Calculated properties

At the r2SCAN level, Ag substituting for Sn in SnZrCl6 (space group R-3) (1 in 4) shows a substitution energy of 2.1 eV.
According to r2SCAN, substitutional Cu on the Mg site (Cu_Mg) in BaMgF₄ (space group Cmc2₁) (1 in 4) has a substitution energy of 5.9 eV.
At the HSE06 level, substitutional Al on the Ga site (Al_Ga) in 3R-AgGaO₂ (1 in 13) (remark: doubtful: it includes the strain energy of another functional's geometry) shows a substitution energy of -2.9 eV.
At the mBEEF level, Te substituting for S (next to 4 Ag and 2 Y) in CaYAgS3 (space group C2/m) (1 in 18) (remark: doubtful: it includes the strain energy of another functional's geometry) shows a substitution energy of 1.0 eV.
At the rSCAN level, substitutional Ta on the Nb site (Ta_Nb) in cubic perovskite BaNbO₃ (1 in 8) (remark: doubtful: it includes the strain energy of another functional's geometry) shows a substitution energy of -0.2 eV.
At the r2SCAN+rVV10 level, Cl substituting for Se (4-fold site) in PbCd3Se2Te2 (space group Cm) (1 in 8) shows a substitution energy of 0.2 eV.
According to r2SCAN, substitutional Si on the B site (Si_B) in Ba₂AgB₂O₆ (space group C2/m) (1 in 6) has a substitution energy of -0.2 eV.
According to r2SCAN, substitutional Sb on the Bi site (Sb_Bi) in In₄BiTe₂ (space group I4₁/amd) (1 in 4) has a substitution energy of -0.1 eV.
At the BEEF-vdW level, substitutional Pt on the Ir site (Pt_Ir) in Ru₄Ir (space group R3̄m) (1 in 7) (remark: doubtful: it includes the strain energy of another functional's geometry) shows a substitution energy of 0.2 eV.
At the BEEF-vdW level, substitutional Se on the O site (Se_O) in Cs₃PtO₄ (space group I4/mmm) (1 in 16) (remark: doubtful: it includes the strain energy of another functional's geometry) shows a substitution energy of 1.5 eV.
According to mBEEF, substitutional Pb on the Bi site (Pb_Bi) in K₂ScBiTe₄ (space group P2/m) (1 in 4) (remark: doubtful: it includes the strain energy of another functional's geometry) has a substitution energy of 0.4 eV.
According to mBEEF, Ga substituting for Mg in BaMgH4 (space group Cmcm) (1 in 8) (remark: doubtful: it includes the strain energy of another functional's geometry) has a substitution energy of 2.5 eV.
At the r2SCAN level, substitutional Sn on the Ge site (Sn_Ge) in cristobalite-type GeO₂ (space group P4₁2₁2) (1 in 8) shows a substitution energy of 1.0 eV.
According to HSE06, substitutional Cl on the O site (Cl_O) in Ba₂IrZnO₆ (space group Fm3̄m) (1 in 18) (remark: not the ground state; doubtful: it includes the strain energy of another functional's geometry) has a substitution energy of 1.9 eV.
According to PET-OMAD-S (machine-learned potential), substitutional Se on the Te site (Se_Te) in V₃Te (space group Pm3̄n) (1 in 8) has a substitution energy of -0.3 eV.
According to PBEsol+D3, substitutional Cl on the Br site (Cl_Br) in vacancy-ordered double perovskite Cs₂TeBr₆ (1 in 24) has a substitution energy of -0.1 eV.
According to PBEsol, substitutional Ru on the Fe site (Ru_Fe) in Sr₃HfFe₂O₉ (space group P3̄m1) (1 in 6) (remark: doubtful) has a substitution energy of 0.9 eV.
According to r2SCAN+D3(BJ)-ATM, substitutional Zr on the vanadium site (Zr_V) in NbVO₅ (space group Pnma) (1 in 4) has a substitution energy of 0.6 eV.
At the PBEsol level, substitutional S on the Bi site (S_Bi) in La₂AsBi (space group R3̄m) (1 in 7) shows a substitution energy of -2.3 eV.
At the optPBE-vdW level, substitutional P on the O site (P_O) (3-fold site) in MgNi₄O₈ (space group R3̄m) (1 in 16) (remark: not the ground state; doubtful: it includes the strain energy of another functional's geometry) shows a substitution energy of 2.2 eV.
At the PBEsol level, substitutional Cs on the Ba site (Cs_Ba) in BaCu₂O₂ (space group I4₁/amd) (1 in 6) (remark: doubtful: it includes the strain energy of another functional's geometry) shows a substitution energy of 2.7 eV.
According to HSE06, Hf substituting for Ta (site 1 of 4) in Ti3Ta4SiC4 (space group P3m1) (1 in 16) (remark: doubtful: it includes the strain energy of another functional's geometry) has a substitution energy of -0.5 eV.
According to PBEsol, substitutional Cd on the Ga site (Cd_Ga) in K₂LiGaAs₂ (space group Cmce) (1 in 4) has a substitution energy of 0.8 eV.
According to rev-vdW-DF2, substitutional Ge on the Sn site (Ge_Sn) in La₃RhAl₃Sn₂ (space group P31m) (1 in 6) (remark: doubtful: it includes the strain energy of another functional's geometry) has a substitution energy of -0.3 eV.
According to r2SCAN, substitutional P on the O site (P_O) (next to 2 Bi) in Bi₆MoO₁₂ (space group R3̄) (1 in 24) (remark: doubtful: the cells may differ in a second way, such as a distortion that only some of them made, so their differences needn't come from the stated change) has a substitution energy of 5.1 eV.
At the vdW-DF-cx level, substitutional Bi on the Si site (Bi_Si) in orthorhombic Ba₂SiO₄ (1 in 4) (remark: doubtful: it includes the strain energy of another functional's geometry) shows a substitution energy of 8.5 eV.
According to BEEF-vdW, substitutional Zn on the Ga site (Zn_Ga) in Ni₂AuGa (space group P4/mmm) (1 in 8) (remark: doubtful: it includes the strain energy of another functional's geometry) has a substitution energy of 0.4 eV.
According to r2SCAN-L, substitutional F on the C site (F_C) (site 1 of 3) in Ti₃MoC₃N (space group R3m) (1 in 12) (remark: doubtful: it includes the strain energy of another functional's geometry) has a substitution energy of -2.5 eV.
According to PBEsol, substitutional Ti on the Al site (Ti_Al) (next to 6 Al and 6 Co) in Co₂Al₅ (space group P6₃/mmc) (1 in 20) has a substitution energy of 0.2 eV.
According to r2SCAN+D3(BJ), substitutional Zn on the Ga site (Zn_Ga) in YPd₃Ga₄ (space group P4/mmm) (1 in 16) has a substitution energy of 0.3 eV.
At the vdW-DF2 level, substitutional Pb on the In site (Pb_In) in h-YInO₃ (1 in 6) shows a substitution energy of 2.0 eV.
According to HSE06, Ge substituting for O (site 3 of 4) in beta-Sr2SiO4 (space group P21/c) (1 in 16) has a substitution energy of 8.5 eV.